{"compound": "amorphous SiO2 with 4.1 OH per nm²", "system": "tricarbonyl(1,3-cyclohexadiene)ruthenium adsorbed on a full inhibitor layer of trimethoxy(propyl)silane (bound by Si(nPr)(OMe)3 + H* → SiC5H13O2* + CH4O; 2.8 per nm²), 1.45 nm² cell", "method": "r2SCAN+rVV10", "remark": "one patch of a glass that a learned potential made; the slab has a lower form", "d_min(H_molecule–O_inhibitor) [Å]": 2.51, "precursor Ru height above the top non-hydrogen atom of the undisturbed layer [Å]": 2.1, "net charge of the adsorbed molecule by Bader charge analysis [e]": -0.01}